Calculated properties

The (110) surface plane of cubic intermetallic Fe7Ga4Al20 (space group Pm-3) (NSP calculation) was studied in DFT-PBEsol (remark: may be polar), where its γ_surf equals 1.74 J/m². Within DFT (r2SCAN), Sr2CeO4 (space group Pbam) is found to have a mean atomic volume of 16.3 Å^3/atom. Within Boltzmann equation in r2SCAN, monoclinic nickel platinum oxide NiPtO3 (space group P2_1/c) is found to have a Wigner coherence term as a fraction of the total lattice thermal conductivity at 300 K (r2SCAN, Boltzmann transport) of 1.02 % and an average relative linewidth ⟨Γ/ω⟩ at 300 K from the r2SCAN phonon Boltzmann equation of 0.75 %. Within hybrid DFT (HSE06), hexagonal IrO3 (iridium trioxide) (space group P6_322) is found to have a theoretical bandgap of 0.00 eV. monoclinic Hg2MoO4 (mercurous molybdate) (space group C2/c) was studied in hybrid DFT (HSE06), where its total magnetic moment per atom equals 0.00 μ_B/atom. M′-type neodymium tantalate was studied in hybrid DFT (HSE06) (remark: 4f levels left out), where its theoretical bandgap equals 5.59 eV. Within r2SCAN+rVV10, orthorhombic Ga3GeSbAs2 (space group Imm2) is found to have a heat of formation of -0.27 eV/atom. orthorhombic SrCuO2 was studied in r2SCAN+U, where its Λ_50 (r2SCAN+U phonon BTE, 300 K) equals 30.9 nm and its four-phonon contribution to the total scattering rate of heat-carrying phonons at 300 K (BTE, r2SCAN+U) equals 5.2 %.